r²SCAN + spin-orbit coupling predicts that ordered Cs0.75K0.25H (space group Cmmm) has a r2SCAN band gap with spin-orbit coupling of 2.42 eV.
r2SCAN predicts that TlLa5S8 (space group I-4) has a minimum La–S interatomic distance of 2.88 Å and a minimum Tl–S interatomic distance of 3.11 Å.